rev-vdW-DF2 gives the band of the O-H stretch of weakly hydrogen-bonded OH bonded to Si (one mode per cell) at the reacting site after the step O-Ru(C5H5)(CO)2* + H2O → O-Ru(OH)(CO)2* + CpH (earlier: RuCpEt(CO)2 binds at O-H and loses Et as C2H6) on low-cristobalite SiO2(101) (single-silanol coverage: 4.9 nm⁻²) (1.6 nm² cell) (remark: the product may have lower forms) an avg. bond length (stretching bonds) of 0.980 Å.